DFT results

* Pt (111)/tetragonal HfO$_{2}$ (101) interface: r²SCAN+rVV10 shortest nearest-neighbour distance across the interface 2.12 Å, interface dipole 0.422 eV
* RbO (011)/AlP (100) junction: r²SCAN+rVV10 with HSE06 band edges VBO (RbO relative to AlP) 1.22 eV, CBO (RbO relative to AlP) 2.45 eV
* R-3c PrAlO3(11-20) on Ama2 Sr2SnS4(100): r²SCAN+rVV10 with HSE06 band edges (remark: 4f levels left out) VBO (PrAlO$_{3}$ relative to Sr$_{2}$SnS$_{4}$) -1.29 eV, CBO (PrAlO$_{3}$ relative to Sr$_{2}$SnS$_{4}$) 0.566 eV
* HoAs (100)/InGaP$_{2}$ (001) [zincblende (100)] interface, coincidence cell 4: r²SCAN+rVV10 (remark: this method failed a lab check: work of separation) work of separation W$_{sep}$ 0.754 J m-2
* TiN (100)/Ca (100) interface: r²SCAN+rVV10 work of separation W$_{sep}$ 0.901 J m-2, shortest nearest-neighbour distance across the interface 2.51 Å, contact potential -0.0454 eV
* ScAlN$_{2}$ (100) [wurtzite (11-20)]/MgAl$_{2}$O$_{4}$ (111) junction: r²SCAN+rVV10 with HSE06 band edges VBO (ScAlN$_{2}$ relative to MgAl$_{2}$O$_{4}$) 4.21 eV, CBO (ScAlN$_{2}$ relative to MgAl$_{2}$O$_{4}$) 1.15 eV
* MnSe (100)/CdZnTe$_{2}$ (100) [zincblende (110)] junction: r²SCAN+rVV10 with HSE06 band edges VBO (MnSe relative to CdZnTe$_{2}$) 0.241 eV, CBO (MnSe relative to CdZnTe$_{2}$) 0.909 eV
* CsAu (110)/HfS$_{3}$ (001) junction: r²SCAN+rVV10 with HSE06 band edges VBO (CsAu relative to HfS$_{3}$) 2.36 eV, CBO (CsAu relative to HfS$_{3}$) 1.49 eV
* MoS$_{2}$/WTe$_{2}$ van der Waals heterostructure: r²SCAN+rVV10 with HSE06 band edges CBO (MoS$_{2}$ relative to WTe$_{2}$) -0.519 eV
* CaMnO$_{3}$ (010)/Ba$_{2}$ZnBi$_{2}$ (010) interface: r²SCAN+rVV10 work of separation W$_{sep}$ 1.75 J m-2, shortest nearest-neighbour distance across the interface 2.49 Å, interface dipole 3.40 eV
* 1L-ZrSe$_{2}$ supported on Ga (010): r²SCAN+rVV10 unrelaxed work of separation W$_{sep}$ 0.786 J m-2, monolayer–substrate separation 2.49 Å, work function Φ of the contact 4.78 eV, shift of the vacuum level caused by the 2D overlayer 0.250 eV
* P213 ZrOS(100) on P63/mmc MoSe2(0001), fit 2: r²SCAN+rVV10 work of separation W$_{sep}$ 0.627 J m-2, shortest nearest-neighbour distance across the interface 2.85 Å, interface dipole -0.00419 eV
* hexagonal CdS (10$\bar{1}$0)/trigonal La$_{2}$O$_{3}$ (01$\bar{1}$1) junction: r²SCAN+rVV10 with HSE06 band edges VBO (CdS relative to La$_{2}$O$_{3}$) 0.719 eV, CBO (CdS relative to La$_{2}$O$_{3}$) -2.36 eV
* PtSeTe/Mo$_{0.5}$W$_{0.5}$S$_{2}$ van der Waals heterostructure: HSE06 with r²SCAN's spin-orbit shift calculated band gap E$_{g}$ of Mo$_{0.5}$W$_{0.5}$S$_{2}$ 2.05 eV, calculated band gap E$_{g}$ of PtSeTe 1.13 eV
* Al on a CdSe (0001) substrate: r2SCAN meta-GGA γ$_{int}$ 0.312 J m-2
* a-SiO$_{2}$/HfRu interface: r²SCAN with HSE06 band edges (remark: a learned potential made the glass; doubtful) hole Schottky barrier 5.42 eV